First-principles data

Within RPBE//r2SCAN+rVV10, the reaction Co* + Cl* + HBr(g) → CoBr* + HCl(g) at a top Co atom (originally bonded to 5 Cl) on CoCl₂(101̄4) facet (1.49 nm² cell) (remark: not checked against measurements) is found to have a reaction energy of ligand uptake of -0.06 eV.
Within ωB97M-V//r2SCAN+rVV10, the reaction Al* + F* + HCl(g) → AlCl* + HF(g) at a top Al atom (originally bonded to 5 F) on fivefold-coordinated site on the α-AlF₃ (011̄2) surface (1.92 nm² cell) (remark: not checked against measurements; a state may be metastable) is found to have a reaction energy of ligand uptake of 0.96 eV.
Within RPBE//r2SCAN+rVV10, the reaction Zr(HCOO)2* + F* + HCOOH(g) → Zr(HCOO)3* + HF(g) at a top Zr atom (originally bonded to 6 F) on β-ZrF4(100) (1.54 nm² cell) (remark: not checked against measurements) is found to have a reaction energy of ligand uptake of 0.31 eV.
The reaction Ga(OCH3)* + F* + Si(CH3)3(OCH3)(g) → Ga(OCH3)2* + SiF(CH3)3(g) at a top Ga atom (originally bonded to 3 F and 2 O) on fluorinated β-Ga2O3(010), with 11.6 F per nm² (1.37 nm² cell) was studied in RPBE//r2SCAN+rVV10 (remark: not checked against measurements; the surface is metastable, as it has a lower form), where its reaction energy of ligand uptake equals -0.36 eV.
Within r2SCAN+rVV10, the reaction Ru(HCOO)2* + HCOOH(g) → Ru(HCOO)3* + 0.5 H2(g) at the added Ru atom (originally bonded to 3 Ru) on adatom on Ru(0001) (1.57 nm² cell) (remark: not checked against measurements; a state may be metastable; its electronic state is in doubt) is found to have a reaction energy of ligand uptake of -0.73 eV.
The reaction Ni* + CNCH3(g) → Ni(CNCH3)* at a top Ni atom (originally bonded to 5 Cl) on NiCl₂(101̄4) facet (1.44 nm² cell) was studied in rev-vdW-DF2//r2SCAN+rVV10 (remark: not checked against measurements), where its reaction energy of ligand uptake equals -1.17 eV.
The reaction Zn* + pyridine(g) → Zn(py)* (py = pyridine) at a top Zn atom (originally bonded to 4 F and 1 O) on fluorinated (101̄0) facet of wurtzite-phase ZnO carrying 11.9 F per square nanometre (1.34 nm² cell) was studied in r2SCAN+rVV10 (remark: not checked against measurements; a state may be metastable; the surface is metastable, as it has a lower form), where its reaction energy of ligand uptake equals -1.37 eV.
Within r2SCAN+rVV10, the reaction Hf(hfac)2* + F* + Hhfac(g) → Hf(hfac)3* + HF(g) at a top Hf atom (originally bonded to 6 F) on non-crystalline HfF₄ (1.39 nm² cell) (remark: not checked against measurements; a state may be metastable; crowded by its periodic images; includes a rearrangement of the surface; one site of one small amorphous model) is found to have a reaction energy of ligand uptake of 0.74 eV.
Within ωB97M-V//r2SCAN+rVV10, the reaction InCl3(N2H4)* + N2H4(g) → InCl3(N2H4)2* at a top In atom (originally bonded to 5 O) on clean bixbyite In₂O₃(111) (1.78 nm² cell) (remark: not checked against measurements; a state may be metastable) is found to have a reaction energy of ligand uptake of -1.29 eV.
The reaction Zr(C2H5)2* + F* + Zn(C2H5)2(g) → Zr(C2H5)3* + ZnF(C2H5)(g) at a top Zr atom (originally bonded to already come out onto the surface, 6.4 Å from its site, and has 6 F) on fluorinated monoclinic ZrO2(-111), with 18.0 F per nm² (in a rebuilt form of the surface, 1.33 nm² cell) was studied in ωB97M-V//r2SCAN+rVV10 (remark: not checked against measurements; includes a rearrangement of the surface; the surface has many rebuilt forms, and lower ones may exist; the surface is metastable, as it has a lower form), where its reaction energy of ligand uptake equals 1.64 eV.
The reaction Al* + F* + HBr(g) → AlBr* + HF(g) at a top Al atom (originally bonded to 4 F and 2 O) on non-crystalline AlOF (in a rebuilt form of the surface, 1.39 nm² cell) was studied in HSE06-D3(BJ)//r2SCAN+rVV10 (remark: not checked against measurements; one site of one small amorphous model), where its reaction energy of ligand uptake equals 0.04 eV.
Within RPBE//r2SCAN+rVV10, the reaction Zr(CH3)* + F* + Al(CH3)3(g) → Zr(CH3)2* + AlF(CH3)2(g) at a top Zr atom (originally bonded to 6 F) on beta-ZrF₄ (1̄11) (1.80 nm² cell) (remark: not checked against measurements) is found to have a reaction energy of ligand uptake of 0.80 eV.
The reaction ZnBr* + F* + HBr(g) → ZnBr2* + HF(g) at a top Zn atom (originally bonded to 5 F) on ZnF2(110) (1.65 nm² cell) was studied in r2SCAN+rVV10 (remark: not checked against measurements), where its reaction energy of ligand uptake equals -0.36 eV.
The reaction Ga(acac)* + F* + Sn(acac)2(g) → Ga(acac)2* + SnF(acac)(g) at a top Ga atom (originally bonded to 5 F) on non-crystalline GaF₃ (1.39 nm² cell) was studied in r2SCAN+rVV10 (remark: not checked against measurements; a state may be metastable; one site of one small amorphous model), where its reaction energy of ligand uptake equals -0.54 eV.
The reaction AlCl2* + F* + HCl(g) → AlCl3* + HF(g) at a top Al atom (originally bonded to 2 O and 2 F) on F-covered amorphous Al₂O₃ (7.2 F atoms/nm²) (1.11 nm² cell) was studied in r2SCAN+rVV10 (remark: not checked against measurements; a state may be metastable; one patch of a glass that a learned potential made; the surface is metastable, as it has a lower form), where its reaction energy of ligand uptake equals 1.22 eV.
The reaction Sc* + F* + CH4(g) → Sc(CH3)* + HF(g) at a top Sc atom (originally bonded to 6 F) on hexacoordinate site on the (100) face of ScF₃ (1.62 nm² cell) was studied in ωB97M-V//r2SCAN+rVV10 (remark: not checked against measurements), where its reaction energy of ligand uptake equals 2.61 eV.
The reaction Ti* + F* + CH4(g) → Ti(CH3)* + HF(g) at a top Ti atom (originally bonded to 4 O and 2 F) on anatase TiO₂(101) after fluorination to 10.3 F nm⁻² (1.16 nm² cell) was studied in RPBE//r2SCAN+rVV10 (remark: not checked against measurements; a state may be metastable), where its reaction energy of ligand uptake equals 2.10 eV.
The reaction Ca* + F* + SiCl4(g) → CaCl* + SiFCl3(g) at a top Ca atom (originally bonded to 7 F) on CaF₂(111) facet (1.52 nm² cell) was studied in ωB97M-V//r2SCAN+rVV10 (remark: not checked against measurements), where its reaction energy of ligand uptake equals -0.72 eV.
Within HSE06-D3(BJ)//r2SCAN+rVV10, the reaction GaCl2* + F* + HCl(g) → GaCl3* + HF(g) at a top Ga atom (originally bonded to 3 N and 3 F) on GaN(0001), with three F for every four top Ga atoms (1.40 nm² cell) (remark: not checked against measurements; a state may be metastable; the polar slab has an unscreened field) is found to have a reaction energy of ligand uptake of -0.53 eV.
Within r2SCAN+rVV10, the reaction Sr* + pyridine(g) → Sr(py)* (py = pyridine) at a top Sr atom (originally bonded to 7 F) on SrF₂(111) facet (1.29 nm² cell) (remark: not checked against measurements) is found to have a reaction energy of ligand uptake of -0.61 eV.
The reaction Y(NMe2)* + F* + Ga(NMe2)3(g) → Y(NMe2)2* + GaF(NMe2)2(g) at a top Y atom (originally bonded to 8 F) on YF₃(010) facet (1.66 nm² cell) was studied in ωB97M-V//r2SCAN+rVV10 (remark: not checked against measurements; a state may be metastable), where its reaction energy of ligand uptake equals 0.80 eV.
Within rev-vdW-DF2//r2SCAN+rVV10, the reaction Ni(CH3)* + F* + Al(CH3)3(g) → Ni(CH3)2* + AlF(CH3)2(g) at a top Ni atom (originally bonded to 5 F) on NiF₂(110) facet (1.20 nm² cell) (remark: not checked against measurements; includes a rearrangement of the surface) is found to have a reaction energy of ligand uptake of -1.09 eV.
Within RPBE//r2SCAN+rVV10, the reaction La* + F* + Zn(C2H5)2(g) → La(C2H5)* + ZnF(C2H5)(g) at a top La atom (originally bonded to 9 F) on LaF₃(0001) facet (1.33 nm² cell) (remark: not checked against measurements) is found to have a reaction energy of ligand uptake of 2.01 eV.
The reaction Mo(acac)* + Hacac(g) → Mo(acac)2* + 0.5 H2(g) at the added Mo atom (originally bonded to 4 Mo) on adatom on Mo(110) (1.75 nm² cell) was studied in RPBE//r2SCAN+rVV10 (remark: not checked against measurements; a state may be metastable), where its reaction energy of ligand uptake equals -1.83 eV.